DFT results

DFT (LDA) predicts that Cs₃F₂H in Immm has an E_f of -2.2 eV atom⁻¹.
DFT-PBEsol predicts that Cu_Fe in Fe in Fm3̄m (substituted fraction x = 1/27) (remark: doubtful: the cells may be in different spin or electronic states, so their differences needn't come from the stated change) has a lattice parameter a of 3.434 Å, an average distance from the impurity site to the 12 nearest atoms of 2.474 Å and a volume change per atom of 2.582 %.
PBE0@PBE predicts that a (100)-oriented surface of ordered Mg₀.₂Zn₀.₈S in I4̄ (4.3 Å thick) has an E_vac − E_CBM of 3.6 eV.
DFT-PBEsol predicts that NaCoF₄ (sodium cobalt fluoride) in Cmmm (remark: without LO-TO splitting) has a maximum zone-center phonon frequency (no LO-TO splitting) of 574 cm⁻¹.